Simulation summary

gaseous ScCl3(NCMe)⁻ (doublet, anion of: (acetonitrile)trichloroscandium) was studied in ωB97X-D3(BJ), where its Hirshfeld partial charge on scandium equals 0.42 e, its Hirshfeld net atomic charge on each chlorine equals -0.35 e, its Hirshfeld charge on the acetonitrile ligand equals -0.37 e, its spin population (Hirshfeld) of the scandium atom equals 0.12, its integrated spin density on each Cl atom (Hirshfeld partitioning) equals 0.01 and its Hirshfeld spin population on the acetonitrile ligand equals 0.86. gaseous ScCl3⁺ (doublet, cation of: scandium trichloride) was studied in ωB97X-D3(BJ), where its Hirshfeld partial charge on scandium equals 0.93 e, its algebraically smallest Hirshfeld charge of an individual chlorine atom equals -0.09 e, its maximum Hirshfeld atomic charge q_max(Cl) equals 0.08 e, its spin population (Hirshfeld) of the scandium atom equals 0.00, its lowest integrated spin density on a single Cl atom (Hirshfeld partitioning) equals 0.00 and its maximum Hirshfeld spin population on a single Cl atom equals 0.50.